| formula | case | functional | remark | result |
|---|---|---|---|---|
| gaseous AlMe2(OSiMe3) | name: dimethyl(trimethylsiloxo)aluminium | ωB97X-D3(BJ) | - | centre-to-ligand Al–C distance 1.946 Å; R_Al–O 1.694 Å; C–Al–C angle 125 deg; minimum C-Al-O angle 117 deg; largest carbon–aluminum–oxygen bond angle 118 deg |
| intermediate formed when AlH(CH3)2 undergoes gas-phase ligand exchange with Al(C2H5)3 to yield AlH(C2H5)(CH3) and Al(C2H5)2(CH3) | singlet, with both the old and the new bonds | ωB97X-D3(BJ) | - | Al-C distance (shorter bond that the reaction breaks) 2.12 Å; Al-C Mayer bond order (shorter bond that the reaction breaks) 0.58; Al-C distance (longer bond that the reaction breaks) 2.15 Å; Al-C Mayer bond order (longer bond that the reaction breaks) 0.54; Al-C bond distance (bond that forms during the reaction) 2.13 Å |
| transition state of the gas-phase ligand exchange CoCp2 + AlCl3 → CoCpCl + AlCpCl2 | doublet path, step 1 of 2 | ωB97X-D3(BJ) | spin-contaminated | Al-C bond distance (bond that forms during the reaction) 2.07 Å; Al-C MBO (bond formed on reaction) 0.71 |
| intermediate formed when Co(CH2CHCH2)(CO)3 undergoes gas-phase ligand exchange with Al(CH3)2Cl to yield CoCl(CO)3 and Al(CH2CHCH2)(CH3)2 | singlet, with both the old and the new bonds | ωB97X-D3(BJ) | - | Al-C bond distance (bond that forms during the reaction) 2.22 Å; Al-C MBO (bond formed on reaction) 0.69 |
| gaseous AlMe(NEt2) | name: (diethylamido)(methyl)aluminium | ωB97X-D3(BJ) | - | centre-to-ligand Al–C distance 1.973 Å; R_Al–N 1.789 Å; θ(C–Al–N) 117 deg |
| product complex of the gas-phase reaction Al(CH3CH(CH3)O)(CH3)2 + Si(OCH3)(OSiH3)3 → Al(CH3CH(CH3)O)(CH3O)(CH3) + Si(CH3)(OSiH3)3 | singlet; second reactant: a molecular model of a methoxy group; surface modeled: silica | ωB97X-D3(BJ) | - | scissile Al–C bond distance 3.41 Å; Mayer bond order for the aluminum–carbon bond that undergoes cleavage in the reaction 0.03; scissile Si–O bond distance 3.69 Å; Mayer bond order for the silicon–oxygen bond that undergoes cleavage in the reaction 0.00; Al-O bond distance (bond that forms during the reaction) 1.71 Å; Al-O MBO (bond formed on reaction) 1.14 |
| gaseous Al(vinyl)3 | - | PBE0-D3(BJ) | - | Al-C bond distance, center to ligand 1.943 Å; IAO partial charge of the central Al atom 1.05 e; QTAIM charge on the central Al 2.31 e |
| the gas-phase insertion Al(CH3)3 + SiF2 → Al(SiF2CH3)(CH3)2 | - | ωB97X-D3(BJ) | - | Al···C separation in the product after cleavage of this bond 3.74 Å; Mayer bond order between the formerly bonded Al and C atoms in the product 0.00; Al-Si distance in the product (new bond) 2.46 Å; Al-Si Mayer BO (bond formed, product) 0.87; Si-C distance in the product (new bond) 1.86 Å; Si-C Mayer BO (bond formed, product) 1.11 |